DFT results

Compound & Space group & Case & Method & Remark & Result \\
\hline
Lu2Si4TaNbO16 & P-4m2 & - & DFT-LDA & - & directionally averaged hole effective mass (harmonic mean) 2.408 m0 \\
Mg4SnSi3N8 & P3m1 & - & DFT (PBEsol) & doubtful & directionally averaged hole effective mass (harmonic mean) 0.852 m0 \\
orthorhombic GeAsSe & Pnna & two-dimensional crystal, 3 monolayers & PBE+D3(BJ) & - & directionally averaged hole effective mass (harmonic mean) 1.303 m0 \\
monoclinic Sc3AlN4 & C2/m & - & r2SCAN meta-GGA & - & directionally averaged hole effective mass (harmonic mean) 0.387 m0 \\
skippenite (Bi2Se2Te) & - & two-dimensional crystal, 3 monolayers & PBE+D3(BJ) & - & directionally averaged hole effective mass (harmonic mean) 0.541 m0 \\
monoclinic BaSeS3 & P2_1/m & - & DFT (PBEsol) & - & directionally averaged hole effective mass (harmonic mean) 0.607 m0 \\
orthorhombic WMoSSe3 & Pmn2_1 & two-dimensional crystal, 4 monolayers & DFT-LDA & - & directionally averaged hole effective mass (harmonic mean) 1.031 m0 \\
Pb3ZrHfTiO9 & Pm & - & DFT (PBEsol) & - & directionally averaged hole effective mass (harmonic mean) 0.544 m0 \\
alpha-tin monoselenide & - & two-dimensional crystal, 3 monolayers & LAK & doubtful & directionally averaged hole effective mass (harmonic mean) 0.270 m0 \\
cubic perovskite cesium cadmium bromide & - & - & DFT (PBEsol) & doubtful & directionally averaged hole effective mass (harmonic mean) 0.462 m0 \\
cubic Al4Sb3P & P-43m & - & DFT (PBEsol) & - & directionally averaged hole effective mass (harmonic mean) 0.200 m0; highest zone-center phonon frequency of the computed cell 364.1 cm^-1; ΔH_mix relative to AlSb (F-43m) and AlP (F-43m) 45.20 meV per atom \\
As2Se3 & C2/m & sheet, 2 layers & DFT-LDA & - & directionally averaged hole effective mass (harmonic mean) 0.255 m0 \\
orthorhombic Al3P2As & Pmn2_1 & - & r2SCAN+D3(BJ) & - & directionally averaged hole effective mass (harmonic mean) 0.411 m0 \\
rhombohedral In2BiGaO6 & R3 & - & DFT (PBE) & - & directionally averaged hole effective mass (harmonic mean) 2.145 m0; ΔH_mix relative to In3GaO6 (R3) and Bi3GaO6 (R3) 1.884 meV per atom \\
Zn3SeTe2 & P3m1 & - & r2SCAN meta-GGA & - & directionally averaged hole effective mass (harmonic mean) 0.242 m0 \\
rhombohedral Hf3S5Se & R3 & - & DFT-LDA & - & directionally averaged hole effective mass (harmonic mean) 0.718 m0 \\
LaCu2InO4 & C2/m & - & DFT-LDA & doubtful & directionally averaged hole effective mass (harmonic mean) 2.885 m0 \\
triclinic NaLi3PbO4 & P-1 & - & DFT (PBEsol) & doubtful & directionally averaged hole effective mass (harmonic mean) 2.177 m0 \\
PbF4 & I4/mmm & - & r2SCAN+D3(BJ) & doubtful & directionally averaged hole effective mass (harmonic mean) 3.574 m0 \\
KSbO3 & R-3 & - & RPBE & doubtful & directionally averaged hole effective mass (harmonic mean) 4.687 m0 \\
triclinic Sn2SiGeO8 & P1 & - & r2SCAN meta-GGA & doubtful & directionally averaged hole effective mass (harmonic mean) 4.824 m0 \\
monoclinic In2Al2SeS5 & C2 & - & DFT (PBEsol) & - & directionally averaged hole effective mass (harmonic mean) 0.776 m0; ΔH_mix relative to InAlS3 (R32) and InAlSe3 (R32) 12.29 meV per atom \\
monoclinic Al4InP3Sb2 & Cm & - & DFT (PBE) & doubtful & directionally averaged hole effective mass (harmonic mean) 0.232 m0 \\
triclinic InGa3P3Sb & P1 & - & DFT (PBEsol) & - & directionally averaged hole effective mass (harmonic mean) 0.119 m0 \\
trigonal Cd12S9TeSe2 & P31m & - & DFT (PBEsol) & - & directionally averaged hole effective mass (harmonic mean) 0.254 m0; ΔH_mix relative to Cd4S3Se (P3m1) and Cd4S3Te (P3m1) -0.492 meV per atom \\
tetragonal Al2InGaP4 & P-42m & - & DFT (PBE) & - & directionally averaged hole effective mass (harmonic mean) 0.269 m0; ΔH_mix relative to In3GaP4 (P-43m) and Al3GaP4 (P-43m) 10.37 meV per atom \\
H2CrO2 & Cmc21 & sheet, 2 layers & r2SCAN meta-GGA & not the ground state; doubtful & directionally averaged hole effective mass (harmonic mean) 1.934 m0 \\
orthorhombic YScSi3N4O3 & Cmm2 & - & DFT (PBEsol) & - & directionally averaged hole effective mass (harmonic mean) 1.464 m0 \\
Al5GaSe3S3 & - & two-dimensional crystal & r2SCAN meta-GGA & doubtful & directionally averaged hole effective mass (harmonic mean) 2.936 m0 \\
monoclinic TiBr3Cl & C2 & - & PBE+D3(BJ) & - & directionally averaged hole effective mass (harmonic mean) 1.046 m0; ΔH_mix relative to TiCl4 (C2/c) and TiBr4 (C2/c) 3.382 meV per atom \\
wulfenite (lead molybdate) & I4_1/a & - & DFT (PBE) & - & directionally averaged hole effective mass (harmonic mean) 1.432 m0 \\
WMoSe4 & Pmma & - & optB88-vdW & - & directionally averaged hole effective mass (harmonic mean) 0.967 m0 \\